Simulation summary

When the (001) face of YTaO4 (P21, no. 4) (5.4-Å-thick slab) is calculated with r²SCAN, the ionization energy is 3.69 eV.
We ran GGA-PBE on the (110) face of NaCl-type MgSe (9.7-Å-thick slab) and found that its ionization energy is 4.82 eV.